Calculated properties

Crystal  Space group  System  Theory  Remark  Result
m-HfO₂  -  defect pair of silicon incorporated on the hafnium sublattice and titanium incorporated on the hafnium sublattice  HSE  the host may rearrange around Si_Hf–Ti_Hf(+2)  spin magnetic moment in the +2 charge state 2 μB
SrCo(CO₃)₂  P1̄  (11̄1) face, O termination above O and SrCoC₂O₂, from the bulk band edges  HSE  -  electron affinity χ 1.6 eV
Ti₈ON₇  Fm3̄m  single molybdenum impurity atom  r²SCAN  it replaces Ti; with a chemical potential of -1.0 eV for the replaced atom  enthalpy of dissolution of the solute from its elemental form 2.22 eV
Y2Mo3Si4  P21/c  (010) surface, ending in YMo over Si  r²SCAN  -  isotropic part of the surface stress tensor (positive for tension) 2.0 N/m